First-principles data

According to LAK on r²SCAN geometries, the 24 In atoms in amorphous In-Ga-Zn oxide (In:Ga:Zn = 2:1:3) (defect-free, quenched sample 2) (remark: such values missed their lab check, which had only other elements; a learned potential made the glass) has a mean absolute C_Q(¹¹⁵In) (all sites) of 224 MHz, an average absolute ¹¹⁵In NQCC (C_Q) across the 15 sites bonded to 5 O atoms of 229 MHz and an average absolute ¹¹⁵In NQCC (C_Q) across the 8 sites bonded to 6 O atoms of 215 MHz.
At the HSE06 on r²SCAN geometries level, the 32 In atoms in amorphous 4:2:3 indium-gallium-zinc oxide (defect-free quenched configuration #2) (remark: such values missed their lab check, which had only other elements; a learned potential made the glass) shows a mean absolute C_Q(¹¹⁵In) (all sites) of 215 MHz, an average absolute ¹¹⁵In NQCC (C_Q) across the 14 sites bonded to 5 O atoms of 214 MHz and an average absolute ¹¹⁵In NQCC (C_Q) across the 16 sites bonded to 6 O atoms of 202 MHz.
According to LAK on r²SCAN geometries, the 54 In atoms in amorphous InGaO_x (In/Ga = 3/1) (defect-free quenched configuration #1) (remark: such values missed their lab check, which had only other elements; a learned potential made the glass) has a mean absolute C_Q(¹¹⁵In) (all sites) of 196 MHz, an average absolute ¹¹⁵In NQCC (C_Q) across the 20 sites bonded to 5 O atoms of 187 MHz and an average absolute ¹¹⁵In NQCC (C_Q) across the 31 sites bonded to 6 O atoms of 202 MHz.
At the r²SCAN with semicore states level, a-InGaZnO4 at a low density of 5.53 g/cm³ (no defects introduced) (remark: such values missed their lab check, which had only other elements; a learned potential made the glass) shows a mean absolute ¹¹⁵In quadrupolar coupling constant C_Q averaged over 8 quenched samples of 224 MHz, a mean ¹¹⁵In NQCC magnitude (C_Q, lowest of 8 quenched configurations) of 205 MHz, an average absolute indium-115 quadrupole coupling constant C_Q (largest of 8 quenched samples) of 248 MHz and a scatter (1σ) of the mean size of the quadrupole coupling C_Q of ¹¹⁵In (over 8 quenched samples) of 14 MHz.
At the HSE06 on r²SCAN geometries level, non-crystalline In2O3 (no defects introduced) (remark: such values missed their lab check, which had only other elements; a learned potential made the glass) shows a mean absolute ¹¹⁵In quadrupolar coupling constant C_Q averaged over 4 quenched samples of 207 MHz, a mean ¹¹⁵In NQCC magnitude (C_Q, lowest of 4 quenched configurations) of 200 MHz, an average absolute indium-115 quadrupole coupling constant C_Q (largest of 4 quenched samples) of 210 MHz and a scatter (1σ) of the mean size of the quadrupole coupling C_Q of ¹¹⁵In (over 4 quenched samples) of 4 MHz.
According to r2SCAN, the 36 In atoms in amorphous 3:2:1 indium-gallium-zinc oxide (defect-free quenched configuration #1) (remark: such values missed their lab check, which had only other elements; a learned potential made the glass) has a mean absolute C_Q(¹¹⁵In) (all sites) of 208 MHz, an average absolute ¹¹⁵In NQCC (C_Q) across the 17 sites bonded to 5 O atoms of 236 MHz and an average absolute ¹¹⁵In NQCC (C_Q) across the 19 sites bonded to 6 O atoms of 183 MHz.
According to r2SCAN, the 36 In atoms in amorphous In-Zn oxide (In:Zn = 1:1) (defect-free, quenched sample 4) (remark: such values missed their lab check, which had only other elements; a learned potential made the glass) has a mean absolute C_Q(¹¹⁵In) (all sites) of 202 MHz, an average absolute ¹¹⁵In NQCC (C_Q) across the 13 sites bonded to 5 O atoms of 238 MHz and an average absolute ¹¹⁵In NQCC (C_Q) across the 23 sites bonded to 6 O atoms of 182 MHz.
At the HSE06 on r²SCAN geometries level, the 28 In atoms in amorphous 2:2:1 indium-gallium-zinc oxide (defect-free quenched configuration #4) (remark: such values missed their lab check, which had only other elements; a learned potential made the glass) shows a mean absolute C_Q(¹¹⁵In) (all sites) of 241 MHz, an average absolute ¹¹⁵In NQCC (C_Q) across the 14 sites bonded to 5 O atoms of 234 MHz and an average absolute ¹¹⁵In NQCC (C_Q) across the 12 sites bonded to 6 O atoms of 239 MHz.
At the LAK on r²SCAN geometries level, amorphous 2:1:2 indium-gallium-zinc oxide (no defects introduced) (remark: such values missed their lab check, which had only other elements; a learned potential made the glass) shows a mean absolute ¹¹⁵In quadrupolar coupling constant C_Q averaged over 4 quenched samples of 197 MHz, a mean ¹¹⁵In NQCC magnitude (C_Q, lowest of 4 quenched configurations) of 189 MHz, an average absolute indium-115 quadrupole coupling constant C_Q (largest of 4 quenched samples) of 206 MHz and a scatter (1σ) of the mean size of the quadrupole coupling C_Q of ¹¹⁵In (over 4 quenched samples) of 8 MHz.
At the HSE06 on r²SCAN geometries level, the 12 In atoms in amorphous InZnO_x (In/Zn = 1/5) (defect-free quenched configuration #1) (remark: such values missed their lab check, which had only other elements; a learned potential made the glass) shows a mean absolute C_Q(¹¹⁵In) (all sites) of 204 MHz, an average absolute ¹¹⁵In NQCC (C_Q) across the 8 sites bonded to 5 O atoms of 219 MHz and an average absolute ¹¹⁵In NQCC (C_Q) across the 4 sites bonded to 6 O atoms of 173 MHz.
At the HSE06 on r²SCAN geometries level, the 36 In atoms in amorphous 3:1:2 indium-gallium-zinc oxide (defect-free quenched configuration #3) (remark: such values missed their lab check, which had only other elements; a learned potential made the glass) shows a mean absolute C_Q(¹¹⁵In) (all sites) of 207 MHz, an average absolute ¹¹⁵In NQCC (C_Q) across the 17 sites bonded to 5 O atoms of 221 MHz and an average absolute ¹¹⁵In NQCC (C_Q) across the 18 sites bonded to 6 O atoms of 199 MHz.
According to r²SCAN with semicore states, the 12 In atoms in amorphous InGaO_x (In/Ga = 1/5) (defect-free quenched configuration #2) (remark: such values missed their lab check, which had only other elements; a learned potential made the glass) has a mean absolute C_Q(¹¹⁵In) (all sites) of 253 MHz, an average absolute ¹¹⁵In NQCC (C_Q) across the 3 sites bonded to 5 O atoms of 254 MHz and an average absolute ¹¹⁵In NQCC (C_Q) across the 9 sites bonded to 6 O atoms of 253 MHz.